formula	symmetry	functional	remark	bulk over shear modulus	longitudinal sound speed [km/s]	transverse sound speed [km/s]	mean sound speed [km/s]	Debye temperature [K]	minimum lattice thermal conductivity [W/(m K)]
tetragonal Cu2HfIn2Pd2Zr	P-4m2, No. 115	r²SCAN	metallic, and in good metals electrons carry most of the heat	3.33	4.43	2.05	2.31	268	0.72
nickelskutterudite (As3Ni)	-	r²SCAN	metallic, and in good metals electrons carry most of the heat	1.81	5.26	2.97	3.30	375	0.90
TiFeGe2	Pbam	r²SCAN	metallic, and in good metals electrons carry most of the heat	1.70	5.77	3.31	3.68	450	1.2
BaGeF6	R-3m	r²SCAN	-	2.17	4.46	2.38	2.66	330	0.89
hexagonal AsBa	P-6m2, No. 187	r2SCAN+rVV10	-	2.05	3.46	1.88	2.10	190	0.37
cubic AlAuScZn	F-43m, No. 216	r²SCAN	metallic, and in good metals electrons carry most of the heat	3.04	4.45	2.13	2.39	278	0.74
tetragonal La2O5Te2Zr2	I4/mmm, No. 139	r2SCAN+rVV10	-	1.56	4.46	2.62	2.91	316	0.72
hexagonal Ge2In3RhSr3	P-62m, No. 189	r²SCAN	metallic, and in good metals electrons carry most of the heat	1.79	3.93	2.22	2.47	251	0.54